Simulation summary

compound & symmetry & system & theory & remark & average inverse relaxation time for phonon-defect scattering at 3 THz (mass term only) [ns⁻¹] \\
\hline
Ga1 In1 O4 Zn1 & No. 160 & substitutional Ge on the In site, ordered approximant, net defect charge +1 e, 1×10²⁶ defects/m³, e-ph scattering omitted & PBEsol (partly with r2SCAN force constants) + T-matrix and Boltzmann transport & the same calculation in r2SCAN missed its lab check on dopants that give free carriers; the real, disordered material conducts heat much less well & 9.2 \\